First-principles data

crystal  symmetry  case  functional  remark  calculated electronic band gap [eV]
Mg3CdO4  Cmmm  at 5 GPa  HSE06  -  4.00
Sc4FeRu3In4  Imm2, No. 44  -  HSE06  doubtful: a missing or small moment may come from starting with too little spin, or none  0.78
RbC  P-62m  on the lattice of CsC  DD-PBE0  -  6.49
IrRhPt10  I4/mmm, No. 139  at p = 4.5 GPa  HSE06  -  0.00